DFT results

Compound; Functional; Minimum atom–atom distance between film and substrate [angstrom]
ZnCr₂O₄ (100)/MgAl₂O₄ (100) junction; r2SCAN+rVV10; 1.89